Simulation summary

Within r²SCAN+rVV10, CsLiPbSe2 [C2/m] is found to have an effective electron mass in the b direction of 0.23 m₀, an electron effective mass at 27° from [101] of 0.83 m₀ and an electron effective mass at 3° from [10−1] of 1.2 m₀.

C11H12ClO4P [P-1] was studied in r²SCAN+rVV10, where its effective electron mass in the b direction equals 1.3 m₀ and its effective mass mn* for electrons 2° away from the a axis equals 27 m₀.

Within r²SCAN+rVV10, EuN3O9 [#14] is found to have an electron effective mass along c of 5.6 m₀ and an effective electron mass in the b direction of 49 m₀.

Within r²SCAN+rVV10, pyrophyllite dehydroxylate (Al2Si4O11) is found to have an effective electron mass at 31° to the b* axis of 0.49 m₀, an effective mass mn* for electrons 29° away from the a axis of 0.50 m₀ and an electron effective mass in a direction tilted 10 degrees from the perpendicular to the ab plane of 0.55 m₀.

Sr6IrC2N7 [#18] was studied in DFT-r2SCAN, where its electron effective mass me* along the a direction equals 5.3 m₀, its electron effective mass along c equals 11 m₀ and its effective electron mass in the b direction equals 13 m₀.

C10H12CdN10O4S2 [#14] was studied in r²SCAN+rVV10, where its effective mass mn* for electrons 6° away from the a axis equals 11 m₀ and its electron effective mass in a direction tilted 6 degrees from the perpendicular to the ab plane equals 27 m₀.

Na3SbO9P2 [#19] was studied in DFT-r2SCAN, where its electron effective mass me* along the a direction equals 0.55 m₀, its effective electron mass in the b direction equals 1.2 m₀ and its electron effective mass along c equals 1.4 m₀.

VPdRbS4 [#140] was studied in r²SCAN+rVV10, where its in-plane (ab) electron effective mass equals 1.6 m₀ and its electron effective mass along c equals 0.71 m₀.